## amorphous SiO2 bearing 4.1 OH groups per square nanometer, C atom (in C16H41HfN4; bonded to 2 H, N and C; C-N 1.45 Å, C-C 1.52 Å; one of 5 alike) of reacted Hf(NEt2)4 (turned into C16H41HfN4 (with H from the slab, on O)), adsorbed at an areal density of 0.34/nm²
r²SCAN+rVV10 results
remark: one small patch, and a learned potential made the glass; the surface is metastable, as it has a lower form; other products may be lower
shortest C–H bond: 1.10 Å
longest C–H bond length: 1.11 Å
height relative to the topmost heavy atom of the surface before adsorption: 3.1 Å